When F-43m BN(100) on R-3m TlBiS2(01-12) is calculated with r2SCAN+rVV10, the W_sep is 1.22 J/m², the shortest interatomic distance across the interface is 1.79 Å and the interface dipole Δ is 1.28 eV.

We ran r2SCAN with HSE06 band edges on Mo on α-Ga2O3(0001) (remark: this method failed its lab check) and found that its electron barrier height is -0.17 eV and its hole barrier height is 4.80 eV.